Task: estimate the r2SCAN meta-GGA result for Sr5NbN5 in Pbcm (at 300 K).
Answer: lattice thermal conductivity κL in the a direction 2.3 W m-1 K-1, lattice thermal conductivity κl in the b direction 2.5 W m-1 K-1 and κL along c 3.0 W m-1 K-1